Within RPBE, W at the Σ5 (001) twist grain boundary in bcc Mo (one solute atom per 0.99 nm²) (remark: only its sign in r2SCAN was checked against measurements) is found to have a Rice-Wang strengthening energy per solute atom (positive = strengthening, negative = embrittling), solute in its most stable site on either fracture surface of -0.02 eV. Within PBEsol, interstitial H at the (011) twin boundary in MnP-type NiSi (one solute atom per 0.66 nm²) (remark: not checked against measurements) is found to have a Rice-Wang strengthening energy per solute atom (positive = strengthening, negative = embrittling), solute in its most stable site on either fracture surface of -1.42 eV. hcp-Ru STGB (112̄3)[11̄00] with W solute (0.83 nm² per solute atom) was studied in PBEsol (remark: only its sign in r2SCAN was checked against measurements), where its Rice-Wang strengthening energy per solute atom (positive = strengthening, negative = embrittling), solute in its most stable site on either fracture surface equals 0.05 eV. N at the Σ13 (320)[001] symmetric tilt grain boundary in fcc Cu (one solute atom per 0.69 nm²) was studied in RPBE (remark: only its sign in r2SCAN was checked against measurements), where its Rice-Wang strengthening energy per solute atom (positive = strengthening, negative = embrittling), solute in its most stable site on either fracture surface equals -0.50 eV. Within RPBE, Ti→Al substitution (Ti in place of Al) at the Σ3 (111)[11̄0] symmetric tilt GB in CsCl-structure RuAl (0.62 nm² per solute atom) (remark: not checked against measurements; the fracture surfaces are metastable) is found to have a Rice-Wang strengthening energy per solute atom (positive = strengthening, negative = embrittling), solute in its most stable site on either fracture surface of -0.31 eV. Within PBEsol, O at the coincidence interface of Ru(0001) with Ti-terminated TiN(111) (one solute atom per 1.01 nm², matched at 16:13 surface cells, rotated by 13.9°, TiN strained by 0.3% and 0.3%) (remark: the same calculation in r2SCAN missed its lab check; an idealized interface, with no sites tried inside the TiN; the conductor would break within itself first) is found to have a ΔW_sep per solute atom (Rice-Wang), solute on the Ru fracture surface, negative for embrittlement of -0.73 eV. Within RPBE, Cl substituting for Si at the coincidence interface of tetragonal MoSi2(110) with N-terminated TiN(111) (one solute atom per 0.71 nm², matched at 4:9 surface cells, rotated by 0.1°, TiN strained by 0.9% and 0.6%) (remark: the same calculation in r2SCAN missed its lab check; an idealized interface, with no sites tried inside the TiN; the fracture surfaces are metastable) is found to have a change in ideal work of separation per segregant atom, Rice-Wang thermodynamic model, segregant on the TiN fracture surface (negative if embrittling) of -1.24 eV. Mn_Al at the NiAl(110)/α-quartz SiO₂(0001) coincidence interface with O-terminated SiO₂ (one solute atom per 1.74 nm², with SiO₂ strained 2.9% and 0.8% to fit a 15:8 surface-cell match at 30° rotation) was studied in RPBE (remark: the same calculation in r2SCAN missed its lab check; an idealized interface, with no sites tried inside the SiO2; the partner has distorted; the conductor would break within itself first; the fracture surfaces are metastable; the bare oxygen-rich face may have a lower form), where its change in ideal work of separation per segregant atom, Rice-Wang thermodynamic model, segregant on the NiAl fracture surface (negative if embrittling) equals -0.07 eV. Cl solute atom at the Σ3 (111) symmetric tilt grain boundary about [11̄0] in fcc Ir (0.77 nm² per solute atom) was studied in r2SCAN (remark: only its sign was checked against measurements), where its Rice-Wang strengthening energy per solute atom (positive = strengthening, negative = embrittling), solute in its most stable site on either fracture surface equals -6.08 eV and its W_sep(segregated) − W_sep(clean), solute at the lowest-energy site on either fracture surface equals -1.27 J/m2. Within r2SCAN, chlorine at the coincidence-lattice interface of copper (111) with the (0001) face of β-phase Si₃N₄ (one solute atom per 0.50 nm², with Si₃N₄ strained -0.3% and -0.3% to fit a 9:1 surface-cell match at 0° rotation) (remark: this method missed its lab check; an idealized interface, with no sites tried inside the Si3N4; the conductor would break within itself first; the fracture surfaces are metastable) is found to have a ΔW_sep per solute atom (Rice-Wang), solute on the Cu fracture surface, negative for embrittlement of -2.72 eV and a work of separation with solute minus that without, per area (solute on the Cu side of the fracture) of -0.87 J/m2. Within RPBE, interstitial B at the coincidence interface of Al-terminated θ-CuAl2(001) with TiN(001) (one solute atom per 0.72 nm², with TiN strained 0.3% and 0.3% to fit a 1:4 surface-cell match at 0° rotation) (remark: the same calculation in r2SCAN missed its lab check; an idealized interface, with no sites tried inside the TiN) is found to have a change in ideal work of separation per segregant atom, Rice-Wang thermodynamic model, segregant on the TiN fracture surface (negative if embrittling) of 0.78 eV. Within PBEsol, interfacial F in the Mo(110)/Ta-TaN(0001) coincidence interface (Ta-terminated TaN, WC structure type) (one solute atom per 1.05 nm², with TaN strained 1.4% and -0.7% to fit a 15:14 surface-cell match at 0.4° rotation) (remark: the same calculation in r2SCAN missed its lab check; an idealized interface, with no sites tried inside the TaN) is found to have a change in ideal work of separation per segregant atom, Rice-Wang thermodynamic model, segregant on the TaN fracture surface (negative if embrittling) of -4.51 eV. sulfur at the coincidence-lattice interface of copper (111) with the nitrogen-terminated (111) face of TiN (one solute atom per 0.66 nm², with TiN strained -2.4% and -2.4% to fit a 4:3 surface-cell match at 30° rotation) was studied in RPBE (remark: the same calculation in r2SCAN missed its lab check; an idealized interface, with no sites tried inside the TiN), where its ΔW_sep per solute atom (Rice-Wang), solute on the Cu fracture surface, negative for embrittlement equals -1.87 eV. Within RPBE, interstitial B at the Σ3 (112)[1-10] symmetric tilt grain boundary in L12 Al3Sc (1.64 nm² per solute atom) (remark: not checked against measurements; the cut leaves faces that lie above the crystal's plain ones) is found to have a Rice-Wang strengthening energy per solute atom (positive = strengthening, negative = embrittling), solute in its most stable site on either fracture surface of -0.45 eV. Within RPBE, interstitial O at the Σ3 (112)[1-10] symmetric tilt grain boundary in fluorite CoSi2 (one solute atom per 1.04 nm²) (remark: not checked against measurements; the fracture surfaces are metastable) is found to have a Rice-Wang strengthening energy per solute atom (positive = strengthening, negative = embrittling), solute in its most stable site on either fracture surface of -1.40 eV. Within r2SCAN, Si at the coincidence interface of Cu(111) with Si-terminated 3C-SiC(111) (one solute atom per 0.72 nm², with SiC strained -1.4% and -1.4% to fit a 13:9 surface-cell match at 13.9° rotation) (remark: this method missed its lab check; an idealized interface, with no sites tried inside the SiC; the conductor would break within itself first) is found to have a ΔW_sep per solute atom (Rice-Wang), solute on the Cu fracture surface, negative for embrittlement of -0.10 eV and a work of separation with solute minus that without, per area (solute on the Cu side of the fracture) of -0.02 J/m2. Within PBEsol, S segregated at the Σ5 (210)[001] symmetric tilt grain boundary in fcc Ag (0.75 nm² per solute atom) (remark: only its sign in r2SCAN was checked against measurements) is found to have a Rice-Wang strengthening energy per solute atom (positive = strengthening, negative = embrittling), solute in its most stable site on either fracture surface of -0.83 eV. Within PBEsol, Cl substitution for Cu at the (112)[11̄0] symmetric tilt GB in CuAl₂ (θ phase) (0.83 nm² per solute atom) (remark: not checked against measurements; the fracture surfaces are metastable) is found to have a Rice-Wang strengthening energy per solute atom (positive = strengthening, negative = embrittling), solute in its most stable site on either fracture surface of -3.00 eV. interstitial H at the coincidence interface of Al-terminated θ-CuAl2(001) with O-terminated α-quartz SiO2(0001) (one solute atom per 1.08 nm², with SiO₂ strained 3.5% and -0.4% to fit a 3:5 surface-cell match at 15° rotation) was studied in PBEsol (remark: the same calculation in r2SCAN missed its lab check; an idealized interface, with no sites tried inside the SiO2; the partner has distorted; the conductor would break within itself first; the fracture surfaces are metastable; the bare oxygen-rich face may have a lower form), where its change in ideal work of separation per segregant atom, Rice-Wang thermodynamic model, segregant on the CuAl₂ fracture surface (negative if embrittling) equals 0.25 eV. Within r2SCAN, Mn-for-Al substitution at the Σ5 (310)[001] symmetric tilt grain boundary in RhAl of CsCl type (0.84 nm² per solute atom) (remark: not checked against measurements) is found to have a Rice-Wang change in cleavage work per impurity atom (negative when embrittling), impurity left in place on cleavage of 0.10 eV, a segregation-induced change in ideal work of fracture per unit area, solute staying at its as-cleaved site of 0.02 J/m2 and a ΔE_seg,surf vs substitutional site in bulk RhAl, as-cleaved solute position, negative if bound of 0.03 eV. Co in bcc W at the Σ = 3 symmetric tilt boundary, GB plane (111), rotation axis [11̄0] (0.70 nm² per solute atom) was studied in r2SCAN (remark: only its sign was checked against measurements), where its Rice-Wang strengthening energy per solute atom (positive = strengthening, negative = embrittling), solute in its most stable site on either fracture surface equals 0.23 eV and its W_sep(segregated) − W_sep(clean), solute at the lowest-energy site on either fracture surface equals 0.05 J/m2. Cu solute atom in the Σ9 (114)/[11̄0] symmetric tilt GB of face-centred cubic Rh (1.23 nm² per solute atom) was studied in PBEsol (remark: only its sign in r2SCAN was checked against measurements; the fracture surfaces are metastable), where its Rice-Wang strengthening energy per solute atom (positive = strengthening, negative = embrittling), solute in its most stable site on either fracture surface equals -0.46 eV. Within RPBE, interfacial Mg in the Cu(111)/Ta-TaN(0001) coincidence interface (Ta-terminated TaN, WC structure type) (one solute atom per 0.66 nm², with TaN strained -0.6% and -0.6% to fit a 4:3 surface-cell match at 30° rotation) (remark: the same calculation in r2SCAN missed its lab check; an idealized interface, with no sites tried inside the TaN; the conductor would break within itself first) is found to have a ΔW_sep per solute atom (Rice-Wang), solute on the Cu fracture surface, negative for embrittlement of -0.28 eV. Within r²SCAN+rVV10, Cl substituting for Co at the coincidence interface of B20 CoSi(001) with two sheets of graphene (0.77 nm² per solute atom, 4:15 coincidence of surface unit cells, 15° in-plane rotation, strain in graphene of 0.8% and -3%) (remark: the same calculation in r2SCAN missed its lab check; an idealized interface, with no sites tried inside the graphene; may not be fully relaxed; the host has moments that may be an artifact; the interface was relaxed in a higher electronic state) is found to have a change in ideal work of separation per segregant atom, Rice-Wang thermodynamic model, segregant on the CoSi fracture surface (negative if embrittling) of -1.78 eV and an areal change in work of separation caused by the solute (negative if embrittling), solute on the CoSi fracture surface of -0.37 J/m2. B at the Rh(111)/bcc Ta(110) coincidence interface (Γ = 1/0.75 atoms/nm², 6:5 interface supercell, twisted by 19.5°, Ta lattice strained -0.4% and -2.4%) was studied in PBEsol (remark: the same calculation in r2SCAN missed its lab check; an idealized interface, with no sites tried inside the Ta; the conductor would break within itself first), where its ΔW_sep per solute atom (Rice-Wang), solute on the Ta fracture surface, negative for embrittlement equals 0.53 eV. interstitial F at the coincidence interface of Al3Sc(111) with two sheets of graphene (0.87 nm² per solute atom, 3:16 coincidence of surface unit cells, 30° in-plane rotation, strain in graphene of 1.8% and 1.8%) was studied in r²SCAN+rVV10 (remark: the same calculation in r2SCAN missed its lab check; an idealized interface, with no sites tried inside the graphene), where its per-solute change in Griffith work of fracture with the solute retained on the graphene surface (Rice-Wang theory, negative if embrittling) equals 3.81 eV and its change in the work of separation per area (solute on the graphene fracture surface) equals 0.71 J/m².